Calculated properties

| Compound | Space group | System | Functional | Energy of substitution [eV] |
|---|---|---|---|---|
| Ta5B2Si | Fmmm | In incorporated on the Si sublattice, 1/4 substitution | MACE-MPA-0 (machine-learned potential) | 3.9 |
| Y6As2PS3 | P-1 | Br substituting for S (site 2 of 2), 1 in 9 | r2SCAN+D3(BJ)-ATM | 2.1 |
| Y3InN2 | P63/mmc | Bi incorporated on the Y sublattice (3-fold site), 1/18 substitution | r²SCAN | 2.6 |
| Ge2Bi2Te5 | R3m | Al incorporated on the Ge sublattice (site 2 of 2), 1/8 substitution | r2SCAN+rVV10 | -0.2 |